Zr3Mo2Al3B (P63/mcm) was studied in DFT-r2SCAN, where its net spin moment equals 0.00 μB per atom. Within DFT-HSE06, InOF (Fddd) is found to have a calculated VBM–CBM gap of 3.52 eV.